wurtzite aluminum nitride (P6₃mc), Hᵢ–Ti_{Al}, charge -2, spin 1, about Cs symmetry, nucleus: Al with 4 N at 1.83 to 1.91 Å, 3.23 Å from the atom with the most spin, mean of 2 alike / PBEsol on HSE06 geometries / quadrupole coupling eQVzz/h of ²⁷Al: -4.86 MHz / net spin on the atom (in its Voronoi cell): 0.007 electrons
alpha-aluminum oxide, La_{Al}–Ga_{Al}, charge +1, spin 1/2, about C1 symmetry, nucleus: Al with 6 O at 1.83 to 1.95 Å, 1.92 Å from the atom with the most spin / PBEsol on HSE06 geometries / quadrupole coupling eQVzz/h of ²⁷Al: 2.40 MHz / net spin on the atom (in its Voronoi cell): 0.002 electrons